{"compound": "STeW", "space_group": "Cm", "system": "2D sheet, 1 layer thick", "method": "r²SCAN+D3(BJ)-ATM", "computed smallest direct gap [eV]": 1.644}
{"compound": "B2CoNi", "space_group": "Amm2", "system": "(110) surface plane, film thickness 6.2 Å", "method": "DFT (PBEsol)", "surface energy [J/m²]": 2.10}
{"compound": "CHf2N", "space_group": "Pmmn", "system": "(010) surface plane, film thickness 9.1 Å", "method": "DFT-LDA", "remark": "doubtful: it includes the strain energy of another functional's geometry", "surface energy [J/m²]": 2.06}
{"compound": "Al2AsGaP2", "space_group": "Imm2", "method": "DFT (PBE)", "atomic volume [Å^3/atom]": 21.7}